NiB (space group I41/amd) by HSE06 -> N(E) within ~0.2 eV of EF 0.422 states/eV per atom
Ga2 Ir1 Zr1 (space group Cmcm) by PBEsol -> cell volume per atom 16 A^3/atom
As2 Cd1 Cs2 K2 (space group R3̄m) by PBEsol -> harmonic average of the effective mass of holes over crystal directions 1.222 m_0, Voigt–Reuss–Hill shear modulus 5.86 GPa, Young's modulus E in the Hill approximation 15.46 GPa, C11 22.89 GPa, C12 8.29 GPa, C13 8.63 GPa
Fe1 H6 Mg1 Rb2 (space group P3̄m1), (112̄0) face, 6.0 Å thick film by LAK -> electron affinity 1.3 eV
Li2UBr6 (space group C2/m), (110) surface, 11.3 Å film by HISS -> electron affinity 3.9 eV
In2 Na2 S6 Si1 (space group Cc), S-site I (I_S) (site 1 of 6), 1/24 substitution by r2SCAN -> substitutional energy 1.6 eV
Ag1 Au1 Ni2 Sn4 (space group C2/m), (010) face, 10.2 Å thick film by LDA -> calculated Eg 0.0 eV
Ga1 Se6 Y3 (space group Cmc2₁) by MACE-MPA-0 (machine-learned potential) -> Debye temperature ΘD from the average sound velocity 237.2 K
rhombohedral barium bismuthate, O-site As (As_O), 1/18 substitution by PBEsol+D3 (remark: doubtful: it includes the strain energy of another functional's geometry) -> substitutional energy 2.2 eV
Al2 In3 N3 P2 (space group Cm), In-site Pb (Pb_In) (site 2 of 3), 1/9 substitution by PET-OMat-S (machine-learned potential) -> substitutional energy 1.5 eV
F5 O1 Sn2 (space group C2/m), O-site Se (Se_O), 1/4 substitution by SevenNet-l3i5 (machine-learned potential) -> substitutional energy 3.5 eV
Au1 Ba1 Bi1 Pt1 Sb1 (space group P2₁/m), (010) face, 9.6 Å thick film by HSE12s+SOC -> vacuum work function 3.8 eV
Y3SnTe2 (space group C2/m), Bi substituting for Y (site 2 of 2), 1 in 15 by r2SCAN -> N(E) within ~0.4 eV of EF 0.330 states/eV per atom
Hf3 S1 Se7 Zr1 (space group P3m1), Se-site Te (Te_Se) (site 7 of 7), 1/21 substitution by rVV10 -> calculated energy of the lowest unoccupied state relative to the highest occupied state 0.125 eV
Ga1 Ni1 Ru2 Sc4 (space group R3̄m) by r2SCAN -> N(E) within ~0.4 eV of EF 0.491 states/eV per atom
As6 La1 Y5 (space group C2/m), neutral missing Y atom (v_Y) (site 2 of 3), vs. pure elements, 36 atoms/cell by N12 (remark: doubtful: it includes the strain energy of another functional's geometry) -> ΔEf 6.1 eV